Simulation summary

Compound  Symmetry  Theory  Remark  Mean electron mass [electron masses]
Sr2HfSnO6  I4/m  vdW-DF  doubtful  0.40